First-principles data

tetragonal Br2 Cl4 Rb2 Sn1 (I4/mmm) by OFR2 → average electron effective mass 0.42 mₑ
tetragonal Ag1 Cd1 Cu1 Se4 Si1 (I-4) by HSE06 → calculated max. energy gap near E_F 1.408 eV, calculated energy separation between the highest filled and lowest empty states 1.408 eV
orthorhombic Ca1 In2 La1 Ni4 (Pmm2) by BEEF-vdW → electronic density of states near the Fermi level (within about 0.4 eV) 0.742 states/eV per atom
tetragonal Cs1 Cu1 F3 (I4/mcm) by r²SCAN → length of lattice vector a 6.472 Å, unit cell dimension c 7.842 Å
trigonal Ga4 N1 P3(11-20) surface (P3m1), 7.4 Å thick film by r²SCAN → valence band maximum below the vacuum level 5.66 eV
trigonal Fe3 Nb1 O14 Si2 Sr3 (P321), substitutional aluminum on the silicon site (Al_Si), sublattice concentration 1/6 by r²SCAN (remark: not the ground state) → net magnetic moment of the simulation cell (spin only) 44 μ_B, maximum local spin moment 3.854 μ_B
tetragonal Al3 Ru1 (P4_2/mnm), substitutional indium on the aluminum site (In_Al) (9-fold site), sublattice concentration 1/24 by PBEsol → energy of substitution 0.70 eV
stannite-type Cu2ZnGeTe4 by PBE0 → calculated energy separation between the highest filled and lowest empty states 1.169 eV
tetragonal Ru1 Si1 Y1 (P4/nmm), substitutional palladium on the ruthenium site (Pd_Ru), sublattice concentration 1/8 by HSE06 → electronic density of states near the Fermi level (within about 0.4 eV) 0.427 states/eV per atom
monoclinic N6 Nb1 Ti3 Zr2 (Pm), neutral zirconium on the titanium site (Zr_Ti) (site 3 of 3), 24-atom supercell, elemental reference states by WC (remark: doubtful: it includes the strain energy of another functional's geometry) → defect formation energy 0.14 eV
Pd5GaP (P4/mmm) by PBEsol → electronic density of states near the Fermi level (within about 0.4 eV) 0.177 states/eV per atom
ZnGeSbP (I212121) by HSE06 → volume per atom 24.1 Å3/atom
rhombohedral ordered Ba0.5Sr0.5SeO4 (R-3), substitutional nitrogen on the oxygen site (N_O) (4-fold site), x_N = 3.12% by r²SCAN → unit cell dimension c 22.37 Å, average distance from the dopant site to its nearest neighbor 1.737 Å, volumetric strain based on volume per atom -1.683 %
BaTeSe2 (C2/c), neutral Ba vacancy, 32-atom cell, from the pure elements by PET-MAD-S 1.6 (machine-learned potential) → defect formation energy 5.89 eV
monoclinic Hg4 Se6 Si1 (Cc), neutral vacant silicon site (Va_Si), 44-atom supercell, elemental reference states by PBEsol → defect formation energy 2.69 eV
hexagonal Be1 S1 Te2 Zn2(10-10) surface (P6_3mc), 3.5 Å thick film by HSE06 → calculated band-gap energy 2.94 eV
monoclinic S4 Sn1 Zr1 (Cm), sheet, 4L by r2SCAN+D3(BJ) → calculated smallest direct gap 1.182 eV
triclinic Ir4 Ni3 Pt1 Rh6 (P1) by PET-OMat-S (machine-learned potential) → volume per atom 13.7 Å3/atom
orthorhombic Co1 Si1 Ti1 (Pnma) by r²SCAN → electronic density of states near the Fermi level (within about 0.4 eV) 0.711 states/eV per atom
monoclinic As3 Br1 Hg2 (C2/c), substitutional zinc on the mercury site (Zn_Hg), sublattice concentration 1/12 by r²SCAN → energy of substitution -0.45 eV
tetragonal CsO2 (I4/mmm), neutral N interstitial, 24-atom cell by LDA → electronic density of states near the Fermi level (within about 0.4 eV) 1.222 states/eV per atom
tetragonal Ge2 Si1 Sn3(100) surface (I-4m2), 8.6 Å thick hydrogen-passivated film by HSE06 → calculated smallest direct gap 1.502 eV
monoclinic ordered Cs1.75K0.25CdPb (Cm), dopants close together by PET-MAD-S 1.6 (machine-learned potential) → energy of the pair relative to the two isolated defects 0.014 eV
tetragonal Au5 Ba2 Ge3 (P-4m2), neutral gold on the germanium site (Au_Ge) (4-fold site), cell size N_atoms = 30 by PBEsol → electronic density of states near the Fermi level (within about 0.4 eV) 0.372 states/eV per atom